DFT results

Formula, Symmetry, System, Functional, Result
Ti4InCN2, P-6m2, lattice fixed to that of Ti4AlCN2, PBEsol, average DOS within approximately ±0.2 eV of the Fermi level 0.431 states/eV per atom
YFeGe, P4/nmm, -, LDA, average DOS within approximately ±0.2 eV of the Fermi level 1.036 states/eV per atom
NiAs-type IrSn, -, +1.5% biaxial (11-20) strain at constant perpendicular cell length, LDA, average DOS within approximately ±0.2 eV of the Fermi level 0.407 states/eV per atom; Fermi velocity averaged over the Fermi surface 7.494 10⁵ m/s; strain energy E_s 10.76 meV/atom; average in-plane stress (tensile positive) 5.828 GPa
V2AlC, P63/mmc, on the lattice of Ta2AlC, LDA, average DOS within approximately ±0.2 eV of the Fermi level 0.736 states/eV per atom
CuV2Se4, C2/m, -, PBEsol, average DOS within approximately ±0.2 eV of the Fermi level 0.705 states/eV per atom
CuSnS3, R-3, -, BEEF-vdW, average DOS within approximately ±0.2 eV of the Fermi level 0.695 states/eV per atom
Hf2W2N3, Imm2, under biaxial strain of -2% in the (010) plane, mBEEF, average DOS within approximately ±0.2 eV of the Fermi level 0.459 states/eV per atom
PdCo2Pt5Ni2, P2/m, uniaxially strained by +2% along [100], HSE06, average DOS within approximately ±0.2 eV of the Fermi level 0.293 states/eV per atom; spin polarisation of the electronic states near the Fermi level -7.88 %; maximum site-projected spin moment 2.480 Bohr magnetons; strain energy E_s 3.806 meV/atom; uniaxial stress (tension positive) 4.206 GPa
Mo3Co2NiSi3, P3m1, "+2% [1-100] uniaxial strain, lateral dimensions fixed", WC, average DOS within approximately ±0.2 eV of the Fermi level 0.604 states/eV per atom
SnTe, Pm-3m, pressure: 8 GPa, HSE06, average DOS within approximately ±0.2 eV of the Fermi level 0.551 states/eV per atom; Fermi velocity averaged over the Fermi surface 10.49 10⁵ m/s
WMn2InB4, Pmmm, -, r2SCAN, average DOS within approximately ±0.2 eV of the Fermi level 0.400 states/eV per atom; spin polarisation of the electronic states near the Fermi level -40.86 %; maximum site-projected spin moment 2.268 Bohr magnetons
Pt3CuAl2, P3m1, lattice fixed to that of Ni3CuAl2, r2SCAN, average DOS within approximately ±0.2 eV of the Fermi level 0.414 states/eV per atom; Voigt–Reuss–Hill shear modulus 143.8 GPa; VRH-averaged elastic modulus E 391.4 GPa; elastic tensor component C11 700.5 GPa; elastic tensor component C12 367.6 GPa; elastic tensor component C13 338.9 GPa
SnReSe4, P2/m, -, rev-vdW-DF2, average DOS within approximately ±0.2 eV of the Fermi level 0.657 states/eV per atom; spin polarisation of the electronic states near the Fermi level 18.08 %; maximum site-projected spin moment 0.762 Bohr magnetons
LuGeSi, Cmcm, -, HSE06, average DOS within approximately ±0.2 eV of the Fermi level 0.315 states/eV per atom; Voigt–Reuss–Hill shear modulus 58.83 GPa; VRH-averaged elastic modulus E 143.0 GPa; isotropic Poisson ratio (VRH) 0.215; polycrystalline longitudinal sound velocity 4.538 km/s; S-wave velocity of the polycrystalline material 2.734 km/s
Sr4PdAg3, R-3m, -, PBEsol, average DOS within approximately ±0.2 eV of the Fermi level 0.678 states/eV per atom; Voigt–Reuss–Hill shear modulus 17.21 GPa; VRH-averaged elastic modulus E 44.66 GPa; elastic tensor component C11 59.97 GPa; elastic tensor component C12 25.91 GPa; elastic tensor component C13 23.97 GPa
Ge3S4Te2, C2/m, -, optB86b-vdW, average DOS within approximately ±0.2 eV of the Fermi level 0.200 states/eV per atom